DFT results

## trigonal niobium subcarbide(10-10) surface (P-3m1), thickness t = 5.4 Å
MACE-MPA-0 (machine-learned potential) results
E_surf: 2.8 J/m^2

## monoclinic C1 N1 Ti2(010) surface (C2/m), thickness t = 7.5 Å
DFT-r2SCAN results
E_surf: 3.4 J/m^2

## rhombohedral LuScPt2Bi2 intermetallic (R3m), (11-20) surface plane, thickness t = 4.7 Å
DFT-r2SCAN results
remark: doubtful: it includes the strain energy of another functional's geometry
E_surf: 1.1 J/m^2

## cubic ytterbium monotelluride(001) surface (Fm-3m), thickness t = 15.6 Å
DFT-r2SCAN results
E_surf: 0.4 J/m^2